Simulation summary

InAl2Sb3 (Cc) was studied in r²SCAN, where its refractive index n for polarisation along θ = 39° from z, φ = 180° from x equals 3.349, its refractive index for polarisation parallel to the b-axis equals 3.363 and its refractive index n for polarisation along θ = 51° from z, φ = 0° from x equals 3.373.